monoclinic sodium chromium hydride (Na3CrH6) (space group #12)
functional: HSE
minimum first-shell coordination distance d_min of Na: 2.193 Å
largest Na–ligand distance in the first coordination shell: 2.453 Å

monoclinic sodium silver thallium sulfide (Na2AgTl3S6) (space group #12)
functional: HSE
minimum first-shell coordination distance d_min of Na: 2.841 Å
largest Na–ligand distance in the first coordination shell: 2.938 Å